Simulation summary

the reaction MoO2F2(g) + 3/2 N2H4(g) → Mo(s) + 3/2 N2(g) + 2 H2O(g) + 2 HF(g) was studied in ωB97M(2) with measured sublimation enthalpies (remark: the same calculation in ωB97M-V missed its lab check), where its ΔH(298 K) of reaction equals -1.72 eV.
Within ωB97M-V with measured sublimation enthalpies, the reaction Ru(CH2CHCH2)2(cod)(g) + 14 O2(g) → Ru(s) + 14 CO2(g) + 11 H2(g) (cod: 1,5-cyclooctadiene) (remark: this method missed its lab check) is found to have a ΔH(298 K) of reaction of -58.10 eV.
Within CCSD(T) with measured sublimation enthalpies, rhodium deposition via Rh(CH₂CHCH₂)₃(g) + 29/3 O₂(g) → Rh(s) + 9 CO₂(g) + 37/6 H₂(g) + 4/3 H₂O(g) is found to have a ΔH(298 K) of reaction of -42.79 eV.
the reaction IrCl(CO)3(g) + 1/6 B2H6(g) → Ir(s) + 1/3 BCl3(g) + 3 CO(g) + 1/2 H2(g) was studied in ωB97M-V with measured sublimation enthalpies (remark: this method missed its lab check), where its ΔH(298 K) of reaction equals 0.57 eV.